DFT results

Ba1 Er2 Ni1 O5 (#71) by r²SCAN+U => ΔEf -3.18 eV per atom
Ta5Pt3 (Cmmm) by r²SCAN => ΔEf -0.49 eV per atom
Ge3 Hf3 V2 (#193) by r²SCAN => ΔEf -0.69 eV per atom
Nb3VW4 (P4/mmm) by r²SCAN => ΔEf -0.02 eV per atom